DFT-HSE06 run on BrIMg, isolated sheet finished: E_vac − E_CBM = 2.23 eV
HSE06@PBE run on alpha-quartz germania (space group No. 154), (0001) facet, 9.6 Å film finished: E_vac − E_CBM = 4.53 eV
DFT-PBEsol run on Mg3NiC4 (space group Immm), (010) surface, 4.3 Å film finished: E_vac − E_CBM = 3.34 eV
DFT-PBEsol run on LaNbO8Si2 (space group No. 119), (100) facet, 6.9 Å film finished: E_vac − E_CBM = 4.62 eV